Calculations on F on O's site in a stack of monoclinic HfO2(010) between TiN(001) electrodes (2.1 Å from the electrode's outer plane at interface 1, at a site bonded to 3 Hf + 1 Ti, 9.4×10¹³ per cm²) with hybrid DFT (HSE06) (remark: one site in one model; includes another atom's leaving its site; includes a wider rearrangement of the stack; only its sign was checked against measurements) yield a shift in electron barrier height (positive if the EWF increases) of -0.23 eV. With hybrid DFT (HSE06), we obtain for an N vacancy in a stack of amorphous Al2O3 between TiN(001) electrodes (in the electrode's outer plane at interface 1, at a site bonded to 1 Al + 5 Ti, 8.6×10¹³ per cm²) (remark: one site in one model; only its sign was checked against measurements) a shift in electron barrier height (positive if the EWF increases) of -0.03 eV.